Simulation summary

Formula, Space group, Case, Method, Remark, Result
aluminum nitride, -, "Mg–C complex (Mg(Al)–C(N)), in its lowest form at each charge", HSE06 hybrid DFT, the pair may not be bound; not checked against measurements, "E_f(strained) − E_f(unstrained) for q = -2 at EF = E_VBM, hydrostatic ΔV/V0 = -1.5% 190 meV; E_f(strained) − E_f(unstrained) for q = -2 at EF = E_VBM, hydrostatic ΔV/V0 = +1.5% -190 meV; change in defect formation energy at -2% biaxial strain in the (001) plane for charge state -2, with the Fermi level at the VBM 879 meV; change in defect formation energy at +2% biaxial strain in the (001) plane for charge state -2, with the Fermi level at the VBM -950 meV; change in defect formation energy at -1% strain under uniaxial stress along [100] for charge state -2, most favorable orientation, Fermi level at the VBM 169 meV; change in defect formation energy at +1% strain under uniaxial stress along [100] for charge state -2, most favorable orientation, Fermi level at the VBM -172 meV"
4H-silicon carbide, No. 186, "Mg–B complex (Mg(Si)–B(C)), in its lowest form at each charge", HSE06 hybrid DFT, not checked against measurements, "E_f(strained) − E_f(unstrained) for q = -1 at EF = E_VBM, hydrostatic ΔV/V0 = -1.5% 251 meV; E_f(strained) − E_f(unstrained) for q = -1 at EF = E_VBM, hydrostatic ΔV/V0 = +1.5% -250 meV; change in defect formation energy at -2% biaxial strain in the (001) plane for charge state -1, with the Fermi level at the VBM 380 meV; change in defect formation energy at +2% biaxial strain in the (001) plane for charge state -1, with the Fermi level at the VBM -636 meV; change in defect formation energy at -1% strain under uniaxial stress along [100] for charge state -1, most favorable orientation, Fermi level at the VBM -20 meV; change in defect formation energy at +1% strain under uniaxial stress along [100] for charge state -1, most favorable orientation, Fermi level at the VBM -212 meV"
alpha-aluminium oxide, -, "Ge–C complex (Ge(Al)–C(Al)), in its lowest form at each charge", HSE06 hybrid DFT, not checked against measurements, "E_f(strained) − E_f(unstrained) for q = +2 at EF = E_VBM, hydrostatic ΔV/V0 = -1.5% 78 meV; E_f(strained) − E_f(unstrained) for q = +2 at EF = E_VBM, hydrostatic ΔV/V0 = +1.5% -85 meV; change in defect formation energy at -2% biaxial strain in the (001) plane for charge state +2, with the Fermi level at the VBM 29 meV; change in defect formation energy at +2% biaxial strain in the (001) plane for charge state +2, with the Fermi level at the VBM 339 meV; change in defect formation energy at -1% strain under uniaxial stress along [100], charge state +2, Fermi level at the VBM 9 meV; change in defect formation energy at +1% strain under uniaxial stress along [100], charge state +2, Fermi level at the VBM 63 meV"